First-principles data

Q: What does HSE06 hybrid DFT give for the Ti-C pair (Ti_Si–C_Si) in beta-Si3N4 (total magnetic moment 0 μB for q = 0 and 1 μB for q = -1, metastable configuration at q = 0)?
A: The mass-weighted displacement ΔQ between the charge states (0/-1) is 0.96 amu^½ Å and the largest displacement of an atom between the charge states (0/-1) is 0.07 Å.

Q: What does HSE06 hybrid DFT give for a P vacancy near the Al2O3/In-terminated InP(001) interface (1.9 Å into the InP from interface 2, the lower cation-terminated (001) face of InP against Al2O3, at a site bonded to 4 In) (remark: one site in one model; one charge is only metastable; includes a wider rearrangement of the stack; this method missed its lab check)?
A: The transition level above valence band of amorphous Al2O3 (0/-3) is 3.11 eV and the transition level below conduction band of amorphous Al2O3 (0/-3) is 2.33 eV.

Task: estimate the rev-vdW-DF2 result for the band of the wag of SiH2 bonded to N and O (mixed with the C-C stretch of CH3 bonded to C; one mode per cell) at the reacting site after the step O-SiMe3* + SiH2(NEt2)2 → O-SiH2(NEt2)* + SiMe3(NEt2) (earlier: SiMe3(NMe2) binds at O-H and loses NMe2 as HNMe2) on hydroxylated (101) face of α-cristobalite SiO2 with 4.9 OH nm⁻² present as single silanols (1.6 nm² supercell) (remark: not checked against measurements; the product may have lower forms).
Answer: infrared intensity (per cell, field normal to the surface) 3.0 km/mol

Q: What does r2SCAN+rVV10 on r2SCAN geometries give for an Ru atom inserted into amorphous SrTiO3 (+2 charge state, Fermi level at the middle of the gap, averaged over supercells using the most stable site in each) (remark: not checked against measurements; a learned potential made the glass)?
A: The solution energy (against bulk Ru) is 1.57 eV and the solution energy (against a free Ru atom) is -5.10 eV.

Q: What does LAK on r2SCAN geometries give for the metal with the most spin at an O vacancy holding one H (charge 0; with one electron trapped on metals) in a-InGaZnO (In:Ga:Zn = 3:1:1) (remark: not checked against measurements; a learned potential made the glass; the isotropic part lacks core polarization; such forms are almost never the stable ones; most sites may ionize in a larger cell; some sites aren't minima in HSE06; some sites have a separate and much higher structure than the next lower charge's)?
A: The isotropic ⁶⁹Ga hyperfine coupling (mean over 4 sites where that is Ga) is 2835 MHz, the isotropic ⁶⁹Ga hyperfine coupling (lowest of 4 sites where that is Ga) is 1203 MHz, the isotropic ⁶⁹Ga hyperfine coupling (highest of 4 sites where that is Ga) is 3847 MHz and the scatter (1σ) of the isotropic ⁶⁹Ga hyperfine coupling (over 4 sites where that is Ga) is 1207 MHz.

Q: What does HSE06 hybrid DFT give for substitutional Ni on the Al site (Ni_Al) in ordered Ga0.75Al0.25P (P-43m) (ordered phase of the alloy) (remark: less sure for a partly filled d or f shell; this method missed its lab check)?
A: The transition level above valence band (0/-1) is 0.55 eV, the transition level below conduction band (0/-1) is 1.74 eV, the transition level above valence band (-1/-2) is 1.68 eV and the transition level below conduction band (-1/-2) is 0.60 eV.

Task: estimate the PBEsol ΔSCF on r2SCAN+rVV10 geometries result for a C atom (in CH3O; bonded to 3 H and O) of the adsorbed product of the step OH* + MeOH → OMe* + H2O on hydroxyl-covered β-Ga2O3(010) slab with 5.8 terminal and 5.8 bridging OH per nm² of surface (adsorbed at a surface density of 0.73 × 10¹⁴ per cm²) (remark: not checked against measurements; the product may have lower forms).
Answer: core-level C 1s binding-energy shift (relative to C bonded to 3 H and O in gaseous MeOH) -1.67 eV

Task: estimate the ωB97M-V//r2SCAN+rVV10 result for the reaction SiH3CH3(g) + H* → SiH2CH3* + H2(g) (exchange with a surface group; the two bonds swap partners) at a surface Si atom on H-covered Si(111) (surface cell area 1.15 nm²) (remark: not checked against measurements).
Answer: activation barrier (from the adsorbed state) 2.72 eV, transition-state energy (relative to the separated reactants) 2.50 eV, reverse barrier (from the adsorbed products) 2.71 eV and overall barrier (largest rise from any state to a later one, desorption included) 2.72 eV

Task: estimate the rev-vdW-DF2//r2SCAN+rVV10 result for the reaction Si2H5* → SiH2* + SiH3* (decomposition of an adsorbed fragment; the group's SiH3 moves to a surface Ge atom that is three or more bonds from its site, and its Si atom bonds to a surface Ge atom that is two bonds from its site) at the two atoms of one dimer (Ge-Si2H5 and Ge-H) on clean Ge(001)-(2×1) apart from the reaction site (surface cell area 2.56 nm²) (remark: r2SCAN+rVV10 missed its lab check on barriers; a higher saddle may lie on the way; a lower path may exist; a state with two lone dangling bonds may have a lower, spin-polarized form; other bonds change too; the reference surface relaxed to a lower form).
Answer: activation barrier 1.98 eV and reverse barrier 1.52 eV

Q: What does PBE0-D3(BJ)/SMD//B3LYP-D4 give for F⁻-assisted Si–Ge bond oxidation by H2O2 in water for the Si(GeH3)2(OH)-GeH3 cluster model of SiGe (3 additional explicit water molecules, 1 M preassociated etchant, stepwise oxidation) (remark: this method missed its lab check; ωB97M-V's barriers for Ge and SiGe are far above those from measured etch rates)?
A: The Gibbs energy barrier at 25 °C (largest rise from the reactants or any minimum reached first) is 70.2 kJ/mol and the log10 of the Eyring rate per bond in s⁻¹ (25 °C, 1 mol/L of preassociated etchant) is 0.5.

Task: estimate the r2SCAN on HSE06 geometries result for substitutional Ge on the Y site (Ge_Y) in C-type Y2O3 (charge 0, spin 1/2, on the Y site with 6 O at a mean 2.28 Å, about C3 symmetry, nucleus: Y with 6 O at 2.18 to 2.36 Å, 4.22 Å from the atom with the most spin, mean of 3 alike) (remark: this charge is never the stable one).
Answer: net spin on the atom (in its Voronoi cell) 0.001 electrons

Task: estimate the rev-vdW-DF2 result for the band of the wag of SH2 bonded to Zn (the lower in wavenumber of 2 such; one mode per cell) at the reacting site before the step S-H* + MoO2Cl2 → S-MoO2Cl* + HCl on ZnS(110) (B3 structure) with a partially dissociated H2S layer (1:1 with surface Zn, one-third present as SH + H) (1.2 nm² supercell).
Answer: harmonic wavenumber 524 cm-1

Q: What does HISS give for N_O defect near the interface between amorphous Al2O3 and the amorphous In3GaZn2O8 beneath it (distance from interface 1 into the amorphous In3GaZn2O8: 6.9 Å) (remark: one site in one model; a metastable level in HSE06; the glass itself may hold the carrier; includes a wider rearrangement of the stack; the same calculation in HSE06 missed its lab check)?
A: The transition level above valence band of amorphous In3GaZn2O8 (+3/+2) is 2.29 eV, the transition level above valence band of amorphous In3GaZn2O8 (+2/+1) is 2.62 eV and the transition level above valence band of amorphous In3GaZn2O8 (+1/0) is 2.58 eV.

Task: estimate the ωB97M-V/C-PCM//B3LYP-D4 result for aqueous H2O2 oxidizing the Si-Si bond of the silicon model cluster SiH3-SiH3 (4 extra explicit H2O, [etchant] = 1 M, multistep oxidation pathway) (remark: this method missed its lab check).
Answer: Gibbs energy of the reactant complex relative to the separated reactants (25 °C) 32.5 kJ/mol, Gibbs energy of the intermediate relative to the separated reactants (with the bond whole, 25 °C) 108.7 kJ/mol, Gibbs energy of the second transition state relative to the separated reactants (Si-O forms, Si-Si breaks, O-O breaks and H transfer, 25 °C) 133.4 kJ/mol and Gibbs energy of the product complex relative to the separated reactants (25 °C) -477.9 kJ/mol

Task: estimate the r2SCAN meta-GGA result for a Ga atom (bonded to 4 O; 3.59 Å from the defect) at interstitial H (charge -1; as a hydroxyl; nearest metals Ga at 2.5 Å, Ga at 2.5 Å, Ga at 2.6 Å, Ga at 2.6 Å and Ga at 2.9 Å) in a-InGaO (In:Ga = 1:5) (remark: such values missed their lab check; a learned potential made the glass; metals trap two of the electrons, and in HSE06 such forms are almost never as stable as charge +1; includes a lasting rearrangement of the glass).
Answer: quadrupole coupling C_Q of ⁷¹Ga -19.6 MHz and field-gradient asymmetry η 0.60

Task: estimate the BEEF-vdW on rev-vdW-DF2 geometries result for an ordered monolayer of the thiol C6H5F9S (R-SH → RS* + H*, R = 1H,1H,2H,2H-perfluorohexyl, H* on a surface anion) on TiO2(101) (anatase, clean surface) (remark: not checked against measurements; a small difference, which magnifies errors; at one density or more, protons moved, so the layer isn't quite the equation's product).
Answer: reaction energy per added molecule (on going from 2.07 to 2.58 per nm², negative if favourable) -1.2 eV and reaction energy per added molecule (on going from 2.58 to 3.45 per nm², negative if favourable) -1.0 eV

Q: What does HSE06 hybrid DFT give for an O vacancy with 2 N in place of 2 O beside it near the interface of Al2O3 on As-terminated In0.5Ga0.5As(001) (1.0 Å into the amorphous Al2O3 from interface 1, the upper As-terminated (001) face of In0.5Ga0.5As against Al2O3) (remark: one site in one model; one charge is only metastable; includes a wider rearrangement of the stack; its depth differs with its charge; this method missed its lab check)?
A: The transition level above valence band of In0.5Ga0.5As (0/-1) is 2.26 eV.

Q: What does HSE06 hybrid DFT give for Al on La's site in cubic La2O3 (Ia-3) (on the 24d site with 6 O neighbours at a mean 2.45 Å) (remark: r2SCAN misplaces the host's 4f levels; a charge may not be stable; the host's gap may be too narrow)?
A: The transition level above valence band (-1/-2) is 4.77 eV and the transition level below conduction band (-1/-2) is 0.17 eV.

Q: What does r2SCAN on HSE06 geometries give for the P-P pair (P_Si–P_Si) in ZrSiO4 (I41/amd) (charge +1, spin 1/2, about Cs symmetry, nucleus: O with 1 Si at 1.61 Å and 2 Zr at 2.19 to 2.21 Å, 2.21 Å from the atom with the most spin, mean of 2 alike) (remark: this charge is never the stable one)?
A: The net spin on the atom (in its Voronoi cell) is 0.035 electrons.

Q: What does LAK on r2SCAN geometries give for an O atom (bonded to 3 Ga; 2.98 Å from the defect) at an O vacancy (charge +2; the missing O was bonded to 3 Ga; nearest metals Ga at 2.2 Å, Ga at 2.5 Å, Ga at 2.6 Å, Ga at 3.1 Å and Zn at 3.1 Å) in a-GaZnO (Ga:Zn = 5:1) (remark: such values missed their lab check; a learned potential made the glass)?
A: The quadrupole coupling C_Q of ¹⁷O is 5.89 MHz.

Q: What does RPBE//rev-vdW-DF2 give for the reaction ScBr3* → ScBr2* + Br* on Al/Sc-terminated Al3Sc(111) precovered with 8.6 CH3 per nm² (1.16 nm² cell) (remark: the barrier may be too high, as the path starts above the reactants' lowest state; the saddle has no imaginary mode on a rigid slab; it binds differently on the clean surface)?
A: The energy of the transition state less that on the clean surface, both relative to the gas is 3.11 eV.

Task: estimate the DD-PBE0 on HSE06 geometries result for La on Hf's site next to Nb on Hf's site in monoclinic HfO2 (P21/c) (charge -1, spin 1/2, about C1 symmetry, nucleus: Hf with 7 O at 2.06 to 2.26 Å, 3.42 Å from the atom with the most spin) (remark: hardly checked against measurements for such a metal; the isotropic part lacks core polarization).
Answer: isotropic ¹⁷⁷Hf hyperfine coupling a 6.64 MHz and axial ¹⁷⁷Hf hyperfine coupling b (A∥ = a + 2b) 0.16 MHz

Q: What does rev-vdW-DF2 give for SiH3N(CH3)2* dissociation to N(CH3)2* and SiH3* on the Si-terminated TaSi2(10-12) surface at a precoverage of 17.7 Ta nm⁻² (1.53 nm² surface supercell) (remark: this method missed its lab check on clean surfaces' barriers; the layer has a lower arrangement that the search missed; further bonds break past the saddle)?
A: The energy of the transition state relative to the gas-phase reactant is -3.38 eV.

Q: What does HSE06 (relaxed in HSE06) give for Cl_O in amorphous In-Ga-Zn-O (In:Ga:Zn = 1:2:1) (O site, first coordination shell in the undefected structure: 2 Ga (1.84, 1.87 Å) + 1 Zn (2.33 Å)) (remark: a learned potential made the glass; not checked against measurements; one site in one model)?
A: The Fermi level, counted upwards from the conduction band minimum, at which the ion takes two electrons and parts into a neutral O vacancy and a distant ion (charge +1) is 0.72 eV.

Task: estimate the TASK on r2SCAN geometries result for Sn-doped BAs (F-43m, 3.12% of B sites substituted, 1.1×10²¹ cm⁻³) (regularly spaced neutral dopants, constrained to the pristine r2SCAN cell, no SO coupling) (remark: not checked against measurements).
Answer: Fermi level above the conduction band edge 0.281 eV

Task: estimate the ωB97M-V/SMD//B3LYP-D4 result for H3PO4-facilitated water attack on cluster-modeled SiGe (Ge(SiH3)2(OH)-SiH3) with Ge-Si bond rupture in an aqueous medium (3 more waters included explicitly, 1 mol dm⁻³ etchant, proceeds directly with no adduct) (remark: this method missed its lab check).
Answer: Gibbs energy of the reactant complex relative to the separated reactants (25 °C) 20.4 kJ/mol, Gibbs energy of the transition state relative to the separated reactants (Ge-O forms, Ge-Si breaks and 2 H transfers, 25 °C) 174.2 kJ/mol and Gibbs energy of the product complex relative to the separated reactants (25 °C) 3.2 kJ/mol

Q: What does TASK on r2SCAN+rVV10 geometries give for a shorted capacitor of polar (Pca21) Hf0.5Zr0.5O2 (111) between Ir(111) electrodes (6 cation planes thick, ordered alloy, fcc Ir strained to fit the film, abrupt single-domain model, polarization counted from cubic fluorite, with 1/2 F added for each outermost cation at its top interface, at the top electrode) (remark: the same calculation in r2SCAN+rVV10 missed its lab check; includes any change in the interface's bonding)?
A: The change in the electron barrier on polarization switching (pointing away from the electrode minus toward it) is -0.16 eV.

Task: estimate the rev-vdW-DF2 result for CH2C(CH2)N_ad on the NiSi(111) facet terminated by both Ni and Si in the presence of 2.6 preadsorbed nickel atoms per nm² (1.16 nm² surface supercell).
Answer: shortest bond from adsorbate C to surface Ni 2.07 Å, shortest bond from adsorbate C to surface Si 1.97 Å, shortest bond from adsorbate N to surface Si 1.80 Å, longest C-H bond length within the adsorbate 1.10 Å, longest C-C bond length within the adsorbate 1.50 Å and C-N bond length within the adsorbate 1.42 Å

Q: What does optB88-vdW on rev-vdW-DF2 geometries give for an ordered monolayer of the sulfonic acid C8H18O3S (R-SO3H → RSO3* + ½ H2, R = octyl) on bare (100) surface of TiN (3.2 molecules/nm², 2 per cell) (remark: this kind of calculation missed its lab check; such changes were mostly too negative; noisy by about 0.05 eV)?
A: The change in work function on coating is 0.46 eV.

Q: What does B3LYP-D4/C-PCM give for the second transition state in the aqueous oxidation of the Si-H bond of Si(SiH3)3-H (a cluster model of silicon) by H2O2 (4 further explicit waters, etchant at 1 mol/L, multistep oxidation; at this point: H-O forms, Si-H breaks and O-O breaks)?
A: The Si-H distance (bond to the leaving group) is 1.548 Å and the magnitude of the imaginary frequency is 552 cm-1.

Task: estimate the r2SCAN on HSE06 geometries result for the Ta-Mg pair (Ta_Zr–Mg_Zr) in monoclinic ZrO2 (P21/c) (charge 0, spin 1/2, about C1 symmetry, nucleus: Mg with 6 O at 2.08 to 2.24 Å, part of the defect, 2.18 Å from the atom with the most spin) (remark: this charge is never the stable one; the sign means little, as η is near 1).
Answer: quadrupole coupling eQVzz/h of ²⁵Mg -4.49 MHz

Task: estimate the DD-RSH-CAM result for substitutional Hf on the Al site (Hf_Al) in ordered Ga0.5Al0.5Sb (P-4m2) (ordered phase of the alloy) (remark: spin-orbit coupling matters here, and is left out; less sure for a partly filled d or f shell; this method missed its lab check).
Answer: transition level above valence band (+1/0) 0.80 eV and transition level below conduction band (+1/0) 0.36 eV